1. gas-phase abstraction Ir(cod)Cp + CH3 → Ir(cyclo[CH2CH2CHCHCH2CHCHCH])Cp + CH4, cod: 1,5-cyclooctadiene: PBE0-D3(BJ)//ωB97X-D3(BJ) (remark: the same calculation in ωB97M-V missed its lab check on activation energies) ΔH‡ (298 K, doublet path, vs. separated reactants) 19.9 kJ mol⁻¹
2. silicon vacancy on the silicon-terminated (001) face of PdSi in the MnP structure, bulk-truncated surface, most stable termination: RPBE (remark: the same calculation in r2SCAN missed its lab check on pure metals' adatoms; its lowest form is 2 × Si vacancy plus Si adatom; a lower path may exist; a lower form of the defect may exist; may depend on the cell's size; may not be converged with the cell's size; this ideal face wouldn't be stable in equilibrium) Em (∥ [010]) 1.17 eV, transition-state energy above the lowest-lying metastable state on the migration path along [010] 0.67 eV, height of the saddle point above the unreconstructed defect for motion along [010] 1.07 eV, migration energy Em for motion across [010] 1.17 eV, ΔE_mig (⊥ [010], relative to lowest metastable state on path) 1.07 eV
3. dissociation CH3* → CH2* + H* on the mixed Al/Co-terminated CoAl(110) surface precovered with 7.7 CH3 per nm², 0.91 nm² surface supercell: rev-vdW-DF2 C-H separation at the saddle point for the dissociating bond 1.68 Å, magnitude of the TS imaginary frequency with the slab atoms held fixed 787 cm^-1, net QTAIM charge on the adsorbate in the transition state -0.95 e, ZPE(TS) − ZPE(reactant state) -0.14 eV
4. clean Rh(111) surface, intact adsorbed TiBr4, at a coverage of 1.01/nm²: r²SCAN on r²SCAN+rVV10 geometries (remark: partly dissociated, with a bond stretched by over 18%) work function Φ of the adsorbate/substrate system 4.70 eV